DFT results

Crystal & Symmetry & Method & Result \\
\hline
Ac2FeInO6 & C2/m & r²SCAN+U & average volume per atom 13.7 Å³/atom \\
hexagonal Ni₅CuSi₃ & P6₃/mcm & DFT-r2SCAN & Ni-3d N(EF) per eV per Ni atom 0.46; Cu-3d N(EF) per eV per Cu atom 0.084; Si-3p N(EF) per eV per Si atom 0.24 \\
tetragonal Ta₃Ru₂ & P4/mmm & DFT-r2SCAN & interband ε2 at 3 eV 23; interband ε2 at 5 eV 14 \\
hexagonal ErPtSn & P6̄2m & DFT-r2SCAN & C_abs/V of a small sphere in water (400–700 nm) 13 μm²/μm³; C_abs/V of a small sphere in water (700–1350 nm) 3.0 μm²/μm³ \\